## dissociation step RuCl₂(CO)₃(ad) → RuCl₂(CO)₂(ad) + CO(ad) on Ru(0001) precovered with 7.9 × 10¹⁴ CO/cm², simulation cell of 1.02 nm² in the surface plane
harmonic transition-state theory on RPBE//rev-vdW-DF2 results
remark: may be too fast, as any rise to the separated fragments isn't counted; the reactant is unbound in this method, so this means little
log10 of the forward rate coefficient in s⁻¹ at 200 °C: 4.6
log10 of the forward rate coefficient in s⁻¹ at 300 °C: 6.0
log10 of the forward rate coefficient in s⁻¹ at 400 °C: 7.0

## the reaction NH3* → NH2* + H* on Rh(211) precovered with 5.6 Cl per nm², 1.07 nm² cell
harmonic transition-state theory on r2SCAN+rVV10//rev-vdW-DF2 results
remark: the same calculation in rev-vdW-DF2 missed its lab check on clean surfaces' barriers; the barrier may be too high, as the path starts above the reactants' lowest state; the layer rearranges into a higher form than its reference, and a lower one may exist; the slab's lower magnetic state isn't used
log10 of the forward rate coefficient in s⁻¹ at 200 °C: -2.9
log10 of the forward rate coefficient in s⁻¹ at 300 °C: -0.1
log10 of the forward rate coefficient in s⁻¹ at 400 °C: 1.8
log10 of the reverse rate constant in s⁻¹ at 300 °C, per site at unit coverages: 4.1

## reaction Ni(dmap)2* → Ni(dmap)* + dmap* on Al/Ni-terminated NiAl(110) precovered with 1.8 dmap per nm², 1.64 nm² cell, dmap: 1-dimethylamino-2-propoxide
harmonic transition-state theory on optB88-vdW//rev-vdW-DF2 results
remark: the same calculation in rev-vdW-DF2 missed its lab check on clean surfaces' barriers; the layer rearranges into a higher form than its reference, and a lower one may exist; the search may have missed a lower arrangement of the layer; DFT didn't follow the whole path; may be too fast, as any rise to the separated fragments isn't counted
log10 of the forward rate coefficient in s⁻¹ at 200 °C: 3.8
log10 of the forward rate coefficient in s⁻¹ at 300 °C: 5.3
log10 of the forward rate coefficient in s⁻¹ at 400 °C: 6.4

## CHCHCCHO* + O* → CHCHCCO* + OH* on Ir(100)
harmonic transition-state theory on rev-vdW-DF2 results
remark: this method missed its lab check on barriers
log10 of the forward rate constant in site⁻¹ s⁻¹ at 200 °C and unit coverages: -0.1
log10 of the forward rate constant in site⁻¹ s⁻¹ at 300 °C and unit coverages: 2.4
log10 of the forward rate constant in site⁻¹ s⁻¹ at 400 °C and unit coverages: 4.2
log10 of the reverse rate constant in s⁻¹ at 300 °C, per site at unit coverages: 1.8

## decomposition of surface-bound MoOCl₄ to surface-bound MoOCl₃ and Cl on Mo(321) with 16.2 coadsorbed B atoms per nm², simulation cell of 1.11 nm² in the surface plane
harmonic transition-state theory on rev-vdW-DF2 results
remark: this method missed its lab check on clean surfaces' barriers; it may split as it lands; the search may have missed a lower arrangement of the layer; may be too fast, as any rise to the separated fragments isn't counted
log10 of the forward rate coefficient in s⁻¹ at 200 °C: 12.4
log10 of the forward rate coefficient in s⁻¹ at 300 °C: 12.4
log10 of the forward rate coefficient in s⁻¹ at 400 °C: 12.4

## the reaction Ru(CO)5* → Ru(CO)4* + CO* on Al-terminated RuAl(100) precovered with 3.1 CH3CH(CH2)CH3 per nm², 1.61 nm² cell
harmonic transition-state theory on optB88-vdW//rev-vdW-DF2 results
remark: the same calculation in rev-vdW-DF2 missed its lab check on clean surfaces' barriers; may be too fast, as any rise to the separated fragments isn't counted
log10 of the forward rate coefficient in s⁻¹ at 200 °C: 5.0
log10 of the forward rate coefficient in s⁻¹ at 300 °C: 6.5
log10 of the forward rate coefficient in s⁻¹ at 400 °C: 7.6
log10 γ (reaction probability per gas-phase collision with the surface, no blocking by the layer, 300 °C): 0.0

## the reaction MoOCl4* → MoOCl3* + Cl* on Si-terminated tetragonal MoSi2(112) precovered with 6.5 Cl per nm², 1.24 nm² cell
harmonic transition-state theory on r2SCAN+rVV10//rev-vdW-DF2 results
remark: the same calculation in rev-vdW-DF2 missed its lab check on clean surfaces' barriers; the surface itself rearranges; the layer rearranges into a higher form than its reference, and a lower one may exist; an adsorbed state may be short-lived; the saddle has no imaginary mode on a rigid slab; may include a further rebuilding of the surface; may be too fast, as any rise to the separated fragments isn't counted
log10 of the forward rate coefficient in s⁻¹ at 200 °C: 3.4
log10 of the forward rate coefficient in s⁻¹ at 300 °C: 4.6
log10 of the forward rate coefficient in s⁻¹ at 400 °C: 5.4